{"formula": "K2ReF4Cl2", "sg": "#123", "xc": "LDA", "magnetic moment [μ_B/atom]": 0.34}
{"formula": "Hf2RuVO8", "sg": "#35", "xc": "PBEsol", "magnetic moment [μ_B/atom]": 0.07}
{"formula": "TiCoCuNi", "sg": "#99", "xc": "LDA", "magnetic moment [μ_B/atom]": 0.00}
{"formula": "MnN", "sg": "I4/mmm", "xc": "r2SCAN+rVV10", "magnetic moment [μ_B/atom]": 0.00}
{"formula": "ThCo2Ge2", "sg": "#129", "case": "ferromagnetic (110) sheets with alternating magnetization", "xc": "PBEsol", "remark": "doubtful", "magnetic moment [μ_B/atom]": 0.05}
{"formula": "CsCl-type TiAu", "xc": "PW91", "magnetic moment [μ_B/atom]": 0.50}
{"formula": "Ba2MnOs4Si4", "sg": "#63", "xc": "PBE", "magnetic moment [μ_B/atom]": 0.36}
{"formula": "MgCoO2", "sg": "#8", "case": "(100)-plane biaxial strain: +1%, cell clamped out of plane", "xc": "PBE", "magnetic moment [μ_B/atom]": 0.00}